r2SCAN meta-GGA predicts that NiGa5 in I4/mcm, no. 140 has an axial strain εa (%) at a volume strain of 1% of 0.40 and a % change in c per 1% change in cell volume of 0.20.

r2SCAN meta-GGA gives Hf2ZrN in Cmmm, no. 65 an axial strain εa (%) at a volume strain of 1% of 0.38, a percent change in lattice parameter b per 1% change in volume of 0.34 and a % change in c per 1% change in cell volume of 0.28.

r2SCAN meta-GGA gives Ti2SnO6 in P-31m, no. 162 an axial strain εa (%) at a volume strain of 1% of 0.27 and a % change in c per 1% change in cell volume of 0.47.

r2SCAN meta-GGA gives Rb2LiAsO4 in Cmc21 an axial strain εa (%) at a volume strain of 1% of 0.26, a percent change in lattice parameter b per 1% change in volume of 0.46 and a % change in c per 1% change in cell volume of 0.28.

r2SCAN meta-GGA predicts that Zr4Fe4Si7 in I4/mmm, no. 139 has an axial strain εa (%) at a volume strain of 1% of 0.32 and a % change in c per 1% change in cell volume of 0.37.

r2SCAN meta-GGA gives Ba4Nb2O9 in P-3m1, no. 164 an axial strain εa (%) at a volume strain of 1% of 0.27 and a % change in c per 1% change in cell volume of 0.46.

r2SCAN meta-GGA predicts that Bi2Si2O7 in C2/m, no. 12 has an axial strain εa (%) at a volume strain of 1% of 0.07, a percent change in lattice parameter b per 1% change in volume of 0.81 and a % change in c per 1% change in cell volume of 0.18.

r2SCAN meta-GGA gives Sc4As3S in Cmmm, no. 65 an axial strain εa (%) at a volume strain of 1% of 0.34, a percent change in lattice parameter b per 1% change in volume of 0.33 and a % change in c per 1% change in cell volume of 0.33.

r²SCAN+U gives In2WO4 in P-3m1, no. 164 an axial strain εa (%) at a volume strain of 1% of 0.36 and a % change in c per 1% change in cell volume of 0.29.

r2SCAN meta-GGA predicts that Ba6SrZr(BO3)6 in R-3 has an axial strain εa (%) at a volume strain of 1% of 0.42 and a % change in c per 1% change in cell volume of 0.16.

r²SCAN+U gives NiPtF6 in R-3, no. 148 an axial strain εa (%) at a volume strain of 1% of 0.48 and a % change in c per 1% change in cell volume of 0.04.

r2SCAN meta-GGA gives TlCuZrS3 in Cmcm, no. 63 an axial strain εa (%) at a volume strain of 1% of 0.22, a percent change in lattice parameter b per 1% change in volume of 0.60 and a % change in c per 1% change in cell volume of 0.18.